Computed values

Li2AgPb in F-43m, (100) surface, ending in LiAg over LiPb by r2SCAN meta-GGA -> work function 3.16 eV
AgIn3As2Te2 in P-4m2, (101) surface, ending in Te over In and Te by r2SCAN+rVV10 -> work function 5.18 eV
rock-salt ScP in Fm-3m, (100) surface, ending in ScP over ScP by r2SCAN meta-GGA -> work function 4.42 eV
LaRhIn in P-62m, (0001) surface, ending in La3Rh over Rh2In3 by r2SCAN meta-GGA -> work function 2.78 eV
V2AlC in R3m, (10-11)-oriented surface, top layer V, then Al by r2SCAN meta-GGA -> work function 3.89 eV
Sc5Ga3 in C2/m, (13-2)-oriented surface, top layer Sc, then ScGa by r2SCAN meta-GGA -> work function 3.49 eV
HfV2 in I4_122, (001)-oriented surface, top layer Hf, then 2 V by r2SCAN meta-GGA -> work function 3.61 eV
NbCoAs in Pnma, (001)-oriented surface, top layer Nb, then As by r2SCAN meta-GGA -> work function 3.99 eV
YNiAl2 in Cmcm, (010)-oriented surface, top layer Y, then 2 Al by r2SCAN meta-GGA -> work function 2.66 eV
B2 YCd in Pm-3m, (100) surface, ending in Y over Cd by r2SCAN meta-GGA -> work function 3.04 eV
LaPtSn3 in Cmmm, (001)-oriented surface, top layer a half-occupied layer of LaSn, then PtSn2 by r2SCAN meta-GGA -> work function 3.62 eV
SrAs3 in C2/m, (001) surface, ending in Sr over As by r2SCAN+rVV10 -> work function 2.67 eV
ErZrSb in I4/mmm, (101)-oriented surface, top layer a half-occupied layer of Er, then Zr by r2SCAN meta-GGA -> work function 3.28 eV
YCr2SiC in Cmcm, (100)-oriented surface, top layer YCr2SiC, then YCr2SiC by r2SCAN meta-GGA -> work function 4.03 eV
Y3Mg2RhIr2In in Amm2, (011)-oriented surface, top layer Y, then Ir by r2SCAN meta-GGA -> work function 3.11 eV
TmRuB2 in Pnma, (100)-oriented surface, top layer Tm, then 2 B by r2SCAN meta-GGA -> work function 2.85 eV